Calculated properties

crystal	space group	case	method	remark	result
c-boron nitride	-	defect pair of a nitrogen vacancy defect and a beryllium-on-boron substitution, charge +2, atom: N with 3 B at 1.52 to 1.57 Å and 1 Be at 1.58 Å, 1.6 Å from the defect	r2SCAN meta-GGA	-	Bader charge of N (ground state) -2.26 e; change in the Bader charge of N (from the perfect crystal) -0.07 e
amorphous indium-zinc oxide (1:2 In:Zn)	-	Zn atom (bonded to 4 O at 1.90 to 2.05 Å), quenched sample no. 5, free of defects	r2SCAN with semicore states	such values missed their lab check; a learned potential made the glass	quadrupole coupling C_Q of ⁶⁷Zn 27.1 MHz
gas-phase dissociative electron attachment e⁻ + Hf(OMe)4(py) → Hf(OMe)3(py)⁻ (rearranged) + OCH3	-	py: pyridine	PBE0-D3(BJ)//ωB97X-D3(BJ)	not checked against measurements	thermochemical threshold energy at 0 K 3.26 eV
the gas-phase protolysis Sc(Me-amd)Cp2 + HCOOH → Sc(Me-amd)(HCOO)Cp + CpH	-	Me-amd: N,N'-dimethylacetamidinate	PW6B95-D3(BJ)//ωB97X-D3(BJ)	the same calculation in ωB97M-V missed its lab check on activation energies	activation enthalpy at 298 K (from separated reactants, singlet path) 28.8 kJ/mol
Co-for-Al substitution at the Σ9 (221)[1-10] STGB of CsCl-type NiAl	-	optimal segregation site, A = 0.74 nm² per solute atom	r2SCAN meta-GGA	-	shortest Co-Ni distance from the solute 2.32 Å; shortest Co-Al distance from the solute 2.48 Å; Bader charge of the Co solute -0.18 e; Hirshfeld magnetic moment of the Co solute 1.87 μB; Voronoi volume of the Co solute 12.4 Å³
(CH3)2NNH2* → CH3N(CH2)NH2* + H* on Mo(110) already carrying 2.9 × 10¹⁴ (CH3)3CN/cm²	-	simulation cell of 1.75 nm² in the surface plane	rev-vdW-DF2	this method missed its lab check on clean surfaces' barriers; the clean surface's cell may differ in width	energy of the transition state less that on the clean surface, both relative to the gas 1.18 eV
cation-codoped polar orthorhombic ZrO2 containing Al (3.12% of cation sites) and V (3.12% of cation sites)	-	mechanically free, single Zr30AlVO64 SQS, monodomain, long axis as 1, polarization as 3, sign of P taken from the fluorite reference	HSE06 hybrid DFT	not checked against measurements	piezoelectric constant d33 -1.9 pm/V; piezoelectric constant d31 -8.8 pm/V; piezoelectric constant d32 -1.8 pm/V; piezoelectric constant d15 -10.6 pm/V; piezoelectric constant d24 11.2 pm/V; piezoelectric constant d33,f of a clamped film (along c) -4.29 pm/V
HfN	Fm-3m	Mg on Hf's site, rich limits set by the pure elements or spontaneous vacancies, ignoring other compounds	optB86b-vdW on r2SCAN geometries	not checked against measurements	solution energy (Hf-rich, Mg from bulk Mg) 0.52 eV; solution energy (N-rich, Mg from bulk Mg) -1.14 eV
neutral complex [Ti(C2O4)2(H2O)3] in water	-	pentagonal bipyramidal, singlet, ligand bound by 4 carboxyl O; ligand, in any protonation state: oxalate	ωB97M-V/SMD//B3LYP-D4 with no outer waters	-	lowest Wiberg bond order from Ti to the ligand's carboxyl O 0.51; highest Wiberg bond order from Ti to the ligand's carboxyl O 0.74; lowest Wiberg bond order from Ti to water 0.36; highest Wiberg bond order from Ti to water 0.40
amorphous gallium-zinc oxide (5:1 Ga:Zn)	-	Zn atom (bonded to 4 O; 3.50 Å from the defect) at interstitial H (charge -1; as H on metal; nearest metals Ga at 1.5 Å, Ga at 2.7 Å, Ga at 2.8 Å, Ga at 3.2 Å and Zn at 3.4 Å)	r2SCAN meta-GGA	not checked against measurements; a learned potential made the glass; usually not the lowest form at this charge; without the cell's charged background, about 0.2 eV higher per unit of positive charge; with the core hole its sign may differ	initial-state Zn 1s binding-energy shift (relative to its element's mean in the defect-free film) 0.36 eV; initial-state Zn 1s binding-energy shift (relative to the same atom without the defect) 0.20 eV
4H-SiC	P63mc	Sc on Si's site next to Sc on Si's site, on the quasi-cubic site of Si and the quasi-cubic site of Si, net spin 1 μB at charge -1 and 0 μB at charge -2	DD-r2SCAN	the pair isn't bound at some charges; such values missed their lab check	emission width at 0 K (electron capture at charge -1) 0.40 eV; emission width at 0 K (hole capture at charge -2) 0.36 eV
Si0.5Ge0.5(100) surface with OH bound to the Si atom and H to the Ge atom of each dimer, on alternating sides of the row	-	O atom (in C5H13AlO; bonded to C and Al, and to Si of the surface) of reacted AlMe2(OiPr) (turned into C5H14AlO2 (with OH from the slab, on Si)), areal coverage of 0.82 per square nanometer	HSE06 ΔSCF on r2SCAN+rVV10 geometries	not checked against measurements; one random arrangement of the alloy; other products may be lower	core-level O 1s binding-energy shift (relative to O bonded to C and Al in gaseous AlMe2(OiPr)) 0.21 eV
the reaction Rh(cod)(Cp)* → Rh(cyclo[CH2CH2CHCHCH2CHCHCH])(Cp)* + H* on Rh(211) precovered with 1.1 (Cp) per nm²	-	1.78 nm² cell, cod: 1,5-cyclooctadiene	optB88-vdW//rev-vdW-DF2	the same calculation in rev-vdW-DF2 missed its lab check on clean surfaces' barriers; an adsorbate's ring lies on the surface, and has nearly left its metal	activation barrier from the adsorbed reactant 0.76 eV
sapphire (alumina)	-	gold-on-aluminum substitution, net spin moment: 1 μB for charge -1, 0 μB for charge -2	HISS	such barriers missed their lab check, and real ones can be far lower	classical capture barrier from the configuration-coordinate curves (electron capture at charge -1) 1.31 eV; Marcus capture barrier (electron capture at charge -1) 1.21 eV; Marcus capture barrier (hole capture at charge -2) 1.30 eV
Ir(CH2CHCH2)3* → Ir(CH2CHCH2)2(CH2CHCH)* + H* on Ir(111) already carrying 3.1 × 10¹⁴ CH2CHCH2/cm²	-	simulation cell of 1.61 nm² in the surface plane	optB88-vdW//rev-vdW-DF2	the same calculation in rev-vdW-DF2 missed its lab check on clean surfaces' barriers; the barrier may be far too high, as the path may not begin at the reactant's lowest pose	activation barrier from the adsorbed reactant 0.62 eV
TiCpCl3 adsorbed on Al-terminated Al3Ti(110) precovered with 5.0 C2H5 per nm²	-	simulation cell of 1.4 nm² in the surface plane	r2SCAN+rVV10//rev-vdW-DF2	the same calculation in rev-vdW-DF2 missed its lab check on clean surfaces	adsorption energy (negative if bound) -0.50 eV
otherwise H-terminated Ge(110)	-	reaction In(CH3)3(g) → In(CH3)2* + CH3* (dissociative adsorption) at two bonded surface atoms (bare Ge and bare Ge), 1.36 nm² slab cell	transition-state theory on HSE06-D3(BJ)//r2SCAN+rVV10 with a ωB97M-V cluster correction	r2SCAN+rVV10 missed its lab check on barriers	log10 of the rate constant of crossing the barrier in s⁻¹ (from the adsorbed state, 300 °C) 10.4; log10 of the rate constant of crossing the barrier in s⁻¹ (from the adsorbed state, 400 °C) 10.6; log10 of the rate constant of crossing the barrier in s⁻¹ (from the adsorbed state, 500 °C) 10.8
amorphous In-Zn oxide (In:Zn = 2:1)	-	O atom (bonded to 4 Zn at 1.94 to 2.01 Å), defect-free, quenched sample 3	LAK on r2SCAN geometries	such values missed their lab check; a learned potential made the glass	quadrupole coupling C_Q of ¹⁷O -1.90 MHz
clean Ru(0001)	-	ordered monolayer of the carboxylic acid C19H38O2 (R-COOH → RCOO* + ½ H2, R = octadecyl), molecules packed at 3.97 per nm², 1 to a cell	BEEF-vdW on rev-vdW-DF2 geometries	not checked against measurements	reaction energy per molecule (from the uncoated surface and the gas, negative if favourable) -2.22 eV; work function of the uncoated surface 5.23 eV
bixbyite indium oxide	-	carbon-on-oxygen substitution, charge +3, spin 1/2, about C1 symmetry, nucleus: In with 5 O at 2.04 to 2.33 Å, 3.8 Å from the atom with the most spin	DD-PBE0 on HSE06 geometries	this charge is never the stable one	quadrupole coupling eQVzz/h of ¹¹⁵In 378 MHz; net spin on the atom (in its Voronoi cell) 0.035 electrons
clean anatase TiO2(101)	-	F atom (bonded to Xe, and to Ti of the surface) of intact adsorbed XeF2, areal coverage of 0.86 per square nanometer	PBEsol ΔSCF on r2SCAN+rVV10 geometries	its lab check passed, but had no case like this; at best metastable, as a reacted form is lower; less sure, as electrons probably drifted into a level that the hole pulls down	core-level F 1s binding energy (from the vacuum level of the adsorbate-free surface, calibrated to one measured line) 691.04 eV
the reaction 2 NiCp2(g) + 3 Al(CH3)3(g) + 13/2 H2(g) → Ni2Al3(s) + 4 CpH(g) + 9 CH4(g)	-	-	optB88-vdW//rev-vdW-DF2	this method missed its lab check, putting depositions too far uphill	electronic reaction energy -10.54 eV; reaction free energy with each gas at 1 bar (200 °C) -9.67 eV; reaction free energy with each gas at 1 bar (300 °C) -9.71 eV; reaction free energy with each gas at 1 bar (400 °C) -9.69 eV
x = 1.75 composition of a-SiOₓ modeled by Si40O70	-	one NH3 molecule, at one cell's bottleneck, in a ring of 10 Si and 9 O atoms, centred 1.86 Å from the nearest atom of the undisturbed glass, closest contact H to O 2.09 Å	transition-state theory on r2SCAN+rVV10	not checked against measurements; the glass is a bond-switching model; a lower path may be missing; uncertain by an order of magnitude or more; a real film may be far more permeable	log10 of the permeability in mol/(m s Pa) (that cell's, dilute gas, 200 °C) -22.1; log10 of the permeability in mol/(m s Pa) (that cell's, dilute gas, 400 °C) -20.2; log10 of the permeability in mol/(m s Pa) (that cell's, dilute gas, 900 °C) -18.1
Cu-for-Ru substitution at the Σ5 (210)[001] symmetric tilt grain boundary in RuAl of CsCl type	-	A = 1.19 nm² per solute	GGA-PBEsol	not checked against measurements	Rice-Wang change in the work of separation per solute atom (negative if embrittling) (solute left where the cleavage finds it) -0.05 eV
gaseous HfCp(OMe)3	-	name: (cyclopentadienyl)trimethoxohafnium	binary-encounter-Bethe (BEB) theory on G0W0 levels//ωB97X-D3(BJ)	not checked against measurements	electron-impact ionization rate coefficient (Maxwellian electrons, kT = 2 eV) 9.2e-16 m³/s; electron-impact ionization rate coefficient (Maxwellian electrons, kT = 3 eV) 6.9e-15 m³/s; electron-impact ionization rate coefficient (Maxwellian electrons, kT = 5 eV) 4.2e-14 m³/s; electron-impact ionization rate coefficient (Maxwellian electrons, kT = 10 eV) 2.2e-13 m³/s
m-hafnium oxide	-	manganese-on-hafnium substitution, charge state -2, 5 unpaired electrons	GGA-PBEsol	-	on-site force constant of Mn (softest direction) 6.3 eV/Å²; on-site force constant of Mn (intermediate direction) 8.3 eV/Å²; on-site force constant of Mn (stiffest direction) 9.3 eV/Å²
F-doped 2H-MoS2 (P63/mmc) with 1% of S sites substituted (3.7×10²⁰ cm⁻³)	-	bulk layered crystal, periodic neutral dopants, undoped r2SCAN+rVV10 lattice, site symmetry m, no SOC	LAK on r2SCAN+rVV10 geometries	not checked against measurements	computed band gap of the undoped host 1.081 eV
clean Cu(111)	-	band of the bend of CH bonded to two C (mixed with the C-C stretch of CH bonded to two C; the highest in wavenumber of 8 such; 2 modes per cell) at the reacting site after the step aniline → NHPh* + H* (aniline dissociates at a bond to H), lateral cell size 0.9 nm²	r2SCAN+rVV10	not checked against measurements; the product may have lower forms	infrared intensity (per cell, field normal to the surface) 3.2 km/mol
ligand substitution [Ce(H2PO4)(H2O)7]²⁺ + H2PO4⁻ ⇄ [Ce(H2PO4)2(H2O)6]⁺ + H2O in aqueous medium	-	ligand, in any protonation state: phosphate	ωB97M-V/C-PCM//B3LYP-D4 with no outer waters	the same calculation in ωB97M-V/SMD missed its lab check	log10 of the binding constant at 25 °C 16.6
amorphous Ta2O5 capacitor with TiN(001) electrodes and 5.2 excess O atoms per nm²	-	interstitial O (1.8 Å into the amorphous Ta2O5 from the electrode's outer plane; nearest its centre are O at 0.0 Å, Ti at 1.8 Å and Ti at 1.8 Å) in a stack	PBEsol on r2SCAN geometries	atoms' shifts narrowly missed their lab check; one small model of the interface; includes a wider rearrangement of the stack; atoms move off their sites	initial-state Ti 2p binding-energy shift caused by the defect (one atom 3.5 Å from the defect's centre) -0.25 eV; initial-state Ti 2p binding-energy shift caused by the defect (one atom 3.6 Å from the defect's centre) 0.03 eV
amorphous InGaZnO_x (In/Ga/Zn molar ratio 2/1/2)	-	Zn atom (bonded to 4 O; 3.76 Å from the defect) at interstitial H (charge -1; as H on metal; nearest metals Zn at 1.6 Å, Ga at 1.8 Å, In at 2.8 Å, In at 3.1 Å and In at 3.3 Å)	LAK on r2SCAN geometries	such values missed their lab check; a learned potential made the glass; usually not the lowest form at this charge	quadrupole coupling C_Q of ⁶⁷Zn 22.8 MHz
amorphous SiO2 with a surface OH density of 4.1 nm⁻²	-	reaction O-H* + O-Y(OH)2* → (O)2Y(OH)* + H2O (condensation; following O-H* + YCp3 → O-Y(C5H5)2* + CpH and then O-Y(C5H5)2* + H2O → O-Y(C5H5)(OH)* + CpH and then O-Y(C5H5)(OH)* + H2O → O-Y(OH)2* + CpH; the grafted Y is bonded to two O and one OH of the surface), periodic cell with a 1.45 nm² cross section	HSE06-D3(BJ)//r2SCAN+rVV10	not checked against measurements; a surface group had already gained or lost an atom, unlike in the equation; may be largely strain; one patch of a glass that a learned potential made; the starting fragment isn't quite the equation's	reaction energy (to the separated products) 0.83 eV; reaction energy (to the adsorbed products, before desorption) -0.06 eV; desorption energy of the gaseous product 0.89 eV